With HSE, we obtain for Pd substituting for Ag (site 3 of 3) in Ag2Cu (C2/m) (1/24 substitution) a substitution energy of -0.41 eV. With rev-vdW-DF2, we obtain for a (111)-oriented surface of BaBi3 (Pm-3m) (film thickness 11.7 Å) a density of states within about 0.2 eV of the Fermi energy of 0.612 states/eV per atom. With r²SCAN, we obtain for a neutral Lu vacancy in LuPO4 (I41/a) (24-atom cell) an average outward breathing displacement of the defect's nearest neighbours of 0.094 angstrom and a maximum host-atom displacement of 0.188 angstrom. With SCAN, we obtain for W substituting for Ta (next to 2 Nb, 8 Ta and 4 V) in Ta3NbV (C2/m) (dopant: W, 16.7%) a density of states within about 0.4 eV of the Fermi energy of 1.274 states/eV per atom. With MACE-MPA-0 (machine-learned potential), we obtain for UPtGa (P-62m) a GH of 44.88 GPa, an isotropic Young's modulus in the Voigt–Reuss–Hill (VRH) scheme of 121.2 GPa, a c11 of 176.1 GPa, a c12 of 87.60 GPa, a c13 of 127.9 GPa and a c33 of 203.0 GPa. Calculations on neutral Sn on the S site in SnGeSSe3 (C2/m) (24-site supercell, all Δμ = 0 relative to the elemental phases) with vdW-DF-cx (remark: doubtful: it includes the strain energy of another functional's geometry) yield a ΔEf of 0.68 eV. With LDA, we obtain for a (010)-oriented surface of cobalt phosphosulfide (Pmn21) (film thickness 4.4 Å) (remark: doubtful) a work function φ of 5.44 eV. Calculations on Sn substituting for As in Pt5GaAs (P4/mmm) (1/4 substitution) with BEEF-vdW yield a density of states within about 0.4 eV of the Fermi energy of 0.316 states/eV per atom. With r²SCAN, we obtain for a neutral native Mo interstitial in Y2SiMoO8 (C2) (simulation box of 24 atoms) a maximum host-atom displacement of 0.383 angstrom. With r²SCAN, we obtain for a (100)-oriented surface of Tb2Ni2Sn (P4/mbm) (film thickness 3.6 Å) a density of states within about 0.2 eV of the Fermi energy of 1.330 states/eV per atom, a spin polarization P close to the Fermi level of -35.16 % and a maximum site-projected spin moment of 5.947 Bohr magnetons. Calculations on a (11-20)-oriented surface of VMoC (P3m1) (film thickness 4.4 Å) with BEEF-vdW yield a calculated E_gap of 0.00 eV. Measurements on bulk VMoC (hexagonal) find a band gap of 0 eV (a metal, no gap). With r2SCAN+SOC, we obtain for a neutral Au vacancy in Sc2AuGa3 (P3m1) (36-atom cell) a density of states within about 0.4 eV of the Fermi energy of 0.349 states/eV per atom.